Calculated properties

the reaction CH3NH2* → CH3* + NH2* on Si-terminated Mo3Si(110)
functional: optB88-vdW//rev-vdW-DF2
remark: the same calculation in rev-vdW-DF2 missed its lab check
activation barrier from the adsorbed reactant: 2.12 eV
energy of the transition state relative to the gas-phase reactant: 0.82 eV

interstitial C at the Σ11 (113)[1-10] symmetric tilt grain boundary in fluorite CoSi2, 2.13 solute atoms per nm²
functional: r2SCAN + Landauer transport
remark: this method missed its lab check on pure metals' clean boundaries; may not be converged
specific resistance added to the clean boundary's: 0.37 fΩ m²
specific resistance: 2.35 fΩ m²
mean electron reflection probability: 65.4 %
Landauer conductance per area: 0.2779 ×10¹⁵ S/m²

gaseous AsOCl, name: chlorooxoarsenic
functional: ωB97M-V//ωB97X-D3(BJ)
remark: not checked against measurements
vertical ionization energy: 10.94 eV
adiabatic ionization energy: 10.66 eV
vertical electron affinity: 1.40 eV
adiabatic electron affinity: 1.71 eV
anion vertical detachment energy: 1.95 eV

elemental silicon (Si), In(Si)-B(Si) complex, charge -1, spin 1/2, about C3v symmetry, nucleus: Si with 4 Si at 2.36 to 2.39 Å, 3.54 Å from the atom with the most spin, mean of 3 alike
functional: PBEsol on HSE06 geometries
remark: the isotropic part lacks core polarization
isotropic ²⁹Si hyperfine coupling a: -24.2 MHz
axial ²⁹Si hyperfine coupling b (A∥ = a + 2b): -5.39 MHz

beta-trisilicon tetranitride [P63/m, hexagonal], point defect O(i), net spin moment: 1 μB for charge +1, 0 μB for charge 0, metastable defect configuration for charge 0
functional: HISS
remark: from an extrapolated curve; such barriers missed their lab check, and real ones can be far lower
classical capture barrier from the configuration-coordinate curves (hole capture at charge 0): 0.00 eV

tantalum disilicide (TaSi2) [P6222, hexagonal], point defect Mg(Si), rich conditions defined by equilibrium with the elemental solids or by vacancy formation energies falling to zero, other intermetallic or compound phases disregarded
functional: PBEsol on r2SCAN geometries
remark: not checked against measurements
solution energy (Ta-rich, Mg from bulk Mg): 0.63 eV
solution energy (Si-rich, Mg from bulk Mg): 1.50 eV

O interstitial in amorphous In-Ga-Zn-O (In:Ga:Zn = 3:2:1), at a site where it rests at charge 0 as a peroxide ion, with O bonded to Ga at 1.89 Å, Ga at 2.06 Å, and O bonded to Ga at 2.08 Å, In at 2.15 Å, In at 2.34 Å, Fermi level at the conduction band minimum, against ½O2
functional: DD-PBE0
remark: a learned potential made the glass; not checked against measurements, and a related check on crystals missed; one site in one model
formation energy (charge 0): 0.93 eV
formation energy (charge -2): -1.13 eV

the reaction CH2C(O)CHC(CH)O* + O* → CH2C(O)CHC(C)O* + OH* on Mo(321)
functional: harmonic transition-state theory on rev-vdW-DF2
remark: this method missed its lab check on barriers
log10 of the forward rate constant in s⁻¹ (200 °C, per site at unit coverages): 1.5
log10 of the forward rate constant in s⁻¹ (300 °C, per site at unit coverages): 3.5
log10 of the forward rate constant in s⁻¹ (400 °C, per site at unit coverages): 5.0
log10 of the backward rate constant in s⁻¹ (300 °C, per site at unit coverages): 4.8

amorphous In-Ga-Zn oxide (In:Ga:Zn = 2:1:1), O atom (bonded to 2 In and 2 Zn; to 1 In and 3 Zn without the defect; 3.58 Å from the defect) at interstitial H (charge -1; as a hydroxyl; nearest metals Ga at 2.4 Å, In at 2.7 Å, In at 2.9 Å, Zn at 2.9 Å and In at 3.1 Å)
functional: DFT-r2SCAN
remark: not checked against measurements; a learned potential made the glass; the structure isn't a minimum in HSE06; it may ionize in a larger cell; metals trap two of the electrons, and in HSE06 such forms are almost never as stable as charge +1; includes a lasting rearrangement of the glass; without the cell's charged background, about 0.2 eV higher per unit of positive charge; with the core hole its sign may differ
initial-state O 1s binding-energy shift (relative to its element's mean in the defect-free film): -0.47 eV
initial-state O 1s binding-energy shift (relative to the same atom without the defect): -0.97 eV

Lu3Cu3Ga8 [Immm], r2SCAN structure, axes a < b < c
functional: DFT-r2SCAN
ballistic conductance per area (across the (001) plane): 0.233 ×10¹⁵ S/m²
ballistic conductance per area (across the (100) plane): 0.317 ×10¹⁵ S/m²
ballistic conductance per area (across the (010) plane): 0.324 ×10¹⁵ S/m²
ballistic conductance per area (across the (110) plane): 0.315 ×10¹⁵ S/m²
ballistic conductance per area (across the (101) plane): 0.310 ×10¹⁵ S/m²
ballistic conductance per area (across the (011) plane): 0.316 ×10¹⁵ S/m²

PtSi [Pnma], (102) surface, outer planes as cut: Pt/Pt/Si/Pt at depths of 0.0/0.6/1.2/1.3 Å, axes: 5.7 × 3.6 × 6.0 Å
functional: rev-vdW-DF2
remark: not checked against measurements
work function: 4.89 eV
observed: PtSi (Pnma): work function 4.97 eV

gaseous MgCp(OMe)
functional: PBE0-D3(BJ)
Mg-C distance (centre to ligand): 2.302 Å
Mg-O distance (centre to ligand): 1.764 Å
intrinsic atomic orbital charge on the central Mg: 1.77 e
Bader charge on the central Mg: 1.73 e

pseudomorphic Ag overlayer on Mg(0001)
functional: DFT-PBEsol
remark: the same calculation in r2SCAN+rVV10 missed its lab check on wetting
energy per atom to add monolayer 1 from the unstrained bulk metal (negative if it wets): 0.14 eV
energy per atom to add monolayer 2 from the unstrained bulk metal: 0.16 eV
energy per atom to add monolayer 3 from the unstrained bulk metal: 0.13 eV
change in surface energy from the first monolayer, against the bulk metal: 0.26 J/m²
binding energy per atom of the first monolayer against free atoms (positive if bound): 2.95 eV
energy per atom to bury the first monolayer under the substrate's top layer: -0.32 eV

the gas-phase reaction In(iPr-amd)3 → In(iPr-amd)2 + iPr-amd, iPr-amd: N,N'-diisopropylacetamidinato
functional: a collision-limit estimate on r2SCAN-D4//PBE0-D3(BJ)
remark: not checked against measurements
log10 of an upper bound on the high-pressure rate constant in s⁻¹ (200 °C): -12.9
log10 of an upper bound on the high-pressure rate constant in s⁻¹ (300 °C): -6.8
log10 of an upper bound on the high-pressure rate constant in s⁻¹ (400 °C): -2.5

MoBr* → Mo* + Br* on Si-terminated tetragonal MoSi2(112)
functional: harmonic transition-state theory on rev-vdW-DF2
remark: this method missed its lab check on barriers
log10 of the forward rate constant in s⁻¹ (200 °C): 2.7
log10 of the forward rate constant in s⁻¹ (300 °C): 4.4
log10 of the forward rate constant in s⁻¹ (400 °C): 5.6
log10 of the backward rate constant in s⁻¹ (300 °C, per site at unit coverages): 10.4

wz-AlN with a cation-site B concentration of 8.33%, (0001) thin film, in-plane biaxial strain +3%, one Al44B4N48 quasirandom supercell, homogeneous ferroelectric switching along the path through the planar h-BN-like configuration
functional: DFT (LDA)
remark: not checked against measurements
switching barrier: 214.2 meV per formula unit
energy of the reversed state relative to the start, with the dopants left in place: 0.1 meV per formula unit